formula & space group & theory & remark & result \\
\hline
Co5Pt & C2/m & phonons alone in PBEsol, with the spins held in order, at 300 K & - & phonon-limited mean free path of electrons at 300 K 50.3 nm; phonon-limited resistivity at 300 K 3.40 μΩ cm \\
Ag25Bi3O18 & P-3 & Meep, on r2SCAN+rVV10 with the gap of HSE06 & - & wire-grid extinction ratio at 248 nm 36.0 dB; wire-grid transmittance at 248 nm 44 % \\
V3BO6 & Pnma & DFT-r2SCAN & the magnetic order is undecided & net magnetic moment 0.60 μB per atom \\
antifluorite diberyllium carbide & - & AMSET (on r2SCAN's bands) & - & mobility of electrons in the photodiode 2185.6 cm²/(V s); mobility of holes in the photodiode 1414.4 cm²/(V s) \\